Within r2SCAN+rVV10, polar o-ZrO₂ co-doped on the cation sublattice with Mg (6.25%) and Ta (12.5%) (no applied stress, one quasirandom Zr₂₆Ta₄Mg₂O₆₄ supercell, single-domain homogeneous reversal, Pbcm-mediated, O crossing from one side of the cation planes to the other) is found to have a volume per cation site (at the transition state) of 32.63 Å³ and a theoretical band gap (at the transition state) of 3.54 eV.